Formula	Space group	System	Theory	Remark	Result
tetragonal SmMg2H7	P41212	(001) surface, top layer a half layer of H, then Mg, H, SmH3, H, Mg, 2 H, Mg, H, SmH3, H, Mg, 2 H, Mg, H, SmH3, H, Mg and 2 H	r2SCAN	4f levels left out	energy of occupied surface states above the valence band maximum 0.28 eV; direction-averaged surface stress (tensile positive) 0.0 N/m
tetragonal MgCuAs	P4/nmm	As-site Se (SeAs)	HSE06	further charges may be stable	(+1/0) thermodynamic transition level above the valence band edge 0.22 eV; (+1/0) thermodynamic transition level below the conduction band edge 0.01 eV
HoAl3(BO3)4	R32	(01-12) surface, ending in O over HoBO (out of HoAlB2O2) and O, from the bulk band edges	HSE06	4f levels left out	CBM depth below vacuum 0.9 eV
MgZnSe2	P3m1	Nd on Zn's site, in the growth that favours it most	r2SCAN+rVV10 with HSE06 band edges	-	E_form (EF at midgap) 0.80 eV
triclinic SrSi7P10	P1	P vacancy (VP), 1a position (0.55, 0.16, 0.91), optimal growth conditions for forming this defect	r2SCAN with HSE06 band edges	-	formation energy in the +1 charge state with the Fermi level at the valence band maximum 0.51 eV; formation energy in the 0 charge state with the Fermi level at the valence band maximum 1.35 eV; formation energy in the -1 charge state with the Fermi level at the valence band maximum 2.51 eV
tetragonal Ti6In2N	I4/mmm	(001) surface, top layer Ti4N, then Ti and, on the other side, top layer Ti, then 2 In	r2SCAN	-	mean surface excess energy per unit area 1.82 J/m²; mean direction-averaged surface stress (tensile positive) 2.7 N/m
orthorhombic HfO2	Pca21	Hf-site Li (LiHf)	HSE06	further charges may be stable	(+2/+1) thermodynamic transition level above the valence band edge 0.36 eV; (+2/+1) thermodynamic transition level below the conduction band edge 5.72 eV; (+1/0) thermodynamic transition level above the valence band edge 1.00 eV; (+1/0) thermodynamic transition level below the conduction band edge 5.09 eV; (0/-1) thermodynamic transition level above the valence band edge 1.02 eV; (0/-1) thermodynamic transition level below the conduction band edge 5.07 eV
α-AgGaO2	-	(01-12) surface, top layer O, then AgGa	r2SCAN	-	outward shift δz of outer O atoms with respect to mid-slab -0.04 angstrom
Cu3AsS4	Pmn21	N on S's site, site 2a at 0 0.16 0.37, in the growth that favours it most	r2SCAN with HSE06 band edges	further charges may be stable	formation energy in the -1 charge state with the Fermi level at the valence band maximum 3.46 eV
orthorhombic DyAlO3	Pnma	(001) surface, top layer 2 O, then O, from the bulk band edges	r2SCAN	4f levels left out	CBM depth below vacuum 0.5 eV
delafossite YCuO2	R-3m	O vacancy (VO)	r2SCAN with HSE06 band edges	further charges may be stable	(+2/+1) thermodynamic transition level above the valence band edge 1.01 eV; (+2/+1) thermodynamic transition level below the conduction band edge 2.91 eV; (+1/0) thermodynamic transition level above the valence band edge 1.39 eV; (+1/0) thermodynamic transition level below the conduction band edge 2.52 eV
Ru2Ge3	P-4c2	(102) surface, ending in Ge over Ge and 2 Ru, from the bulk band edges	r2SCAN	-	ionization potential 4.3 eV